Simulation summary

Co7V in P-6m2 / PBEsol (remark: doubtful) / lowest optical-branch frequency at the BZ center (negative for an imaginary mode): 144.7 cm⁻¹
Nb7Sn in I4/mmm / PBEsol / lowest optical-branch frequency at the BZ center (negative for an imaginary mode): 83.30 cm⁻¹
ordered Cd0.25Zn0.75S0.75Se0.25 in Cm / N12 / lowest optical-branch frequency at the BZ center (negative for an imaginary mode): 56.73 cm⁻¹
Al4Co5 in I4/mmm / MACE-MPA-0 (machine-learned potential) / lowest optical-branch frequency at the BZ center (negative for an imaginary mode): -89.40 cm⁻¹
Al3Zn3Mn2 in Pmmm / PET-OMat-S (machine-learned potential) / lowest optical-branch frequency at the BZ center (negative for an imaginary mode): 129.9 cm⁻¹
Ti2IrPtCu2Al2 in P-4m2 / PET-OMat-S (machine-learned potential) / lowest optical-branch frequency at the BZ center (negative for an imaginary mode): 49.32 cm⁻¹
Mo4WC3 in I4/mcm / PET-MAD-S 1.6 (machine-learned potential) / lowest optical-branch frequency at the BZ center (negative for an imaginary mode): -385.6 cm⁻¹
ZrB12 in Fm-3m, under biaxial strain of +1.2% in the (111) plane / PBEsol / lowest optical-branch frequency at the BZ center (negative for an imaginary mode): 182.3 cm⁻¹